First-principles data

clean (111) facet of Cu2O, ordered monolayer of the amine C10H6F17N (R-NH2 → RNH2*, R = 1H,1H,2H,2H-perfluorodecyl) by optB88-vdW on rev-vdW-DF2 geometries (remark: not checked against measurements; a non-stoichiometric surface may be more stable; a small difference, which magnifies errors; at one density or more, includes a rearrangement of the surface) → energy change per molecule added on taking the packing density from 2.15 to 3.23 per nm² (negative if energy is released) -3.0 eV
bare (110) face of RuAl, surface Al atom (bonded to 6 Ru and 2 Al, and to O of the adsorbate; 0.1 Å above the adsorbate-free surface's top heavy atom) beside intact adsorbed acetic acid, coverage 1.00 × 10¹⁴ cm⁻² by r²SCAN ΔSCF on r²SCAN+rVV10 geometries (remark: its lab check passed, but had no case like this; its calibration, in a metal, may not carry over) → Al 2p3/2 core-electron binding energy (CEBE) from E_F on a scale anchored to one measured line 72.30 eV
C (Fd-3m), In on C's site, charge +1, 2 unpaired electrons by PBEsol (remark: rough, as its spin state depends on the k-points) → minimum principal value of the onsite force-constant tensor Φ_ii of the indium atom 33.3 eV/Å², In self-force constant in the principal direction of intermediate stiffness 33.3 eV/Å², maximum principal value of the onsite force-constant tensor Φ_ii of the indium atom 47.2 eV/Å²
Al0.75Sc0.25N in the flat-layer P6_3/mmc-type hexagonal structure (planarity imposed), 8.33% of cation sites occupied by Y, on a wurtzite-phase (0001) template at +3% epitaxial strain, single quasirandom Al32Sc12Y4N48 supercell by LDA (remark: not checked against measurements) → lattice parameter a 3.364 Å, lattice parameter c 4.362 Å
N on O's site in amorphous In-Ga oxide (In:Ga = 1:1), at an O site originally bonded to Ga at 1.98 Å, Ga at 2.04 Å, In at 2.16 Å, In at 2.54 Å by DD-PBE0 (remark: a learned potential made the glass; not checked against measurements, and a related check on crystals missed; one site in one model) → reaction energy for filling the oxygen vacancy with ½N2 (charge state 0 → -1, Fermi level at the CBM, negative if favorable) -1.01 eV, reaction energy for filling the oxygen vacancy with ½N2 (charge state +2 → -1, Fermi level at the CBM, negative if favorable) -1.93 eV
formation of the CO⁺/Br⁻ ion pair in electron collisions with free COBr molecules by CCSD(T)//ωB97X-D3(BJ) (remark: not checked against measurements) → reaction threshold energy from thermochemistry at 0 K 10.57 eV
glassy La2Si2O7, reaction La-O + H2O → La-OH + H-O of one molecule with one La-O bond, at one 2.75 Å bond chosen for a low-lying TS, where the attacked La has 8 O neighbors and the leaving O has 1 Si and 2 La, at 92° and 98° to the bond by r²SCAN+rVV10 (remark: a learned potential made the glass; other bonds change too) → ΔZPE of the pre-reaction complex (vs. free molecule + bare glass) 0.12 eV
amorphous SiO2 with 2.1 OSiMe3 and 2.1 OH per nm², band of the antisymmetric C-H stretch of CH3 bonded to Si (18 modes per cell), 1.5 nm² cell by rev-vdW-DF2 (remark: one small patch, and a learned potential made the glass) → mean bond length ⟨r⟩ of the stretching bonds 1.103 Å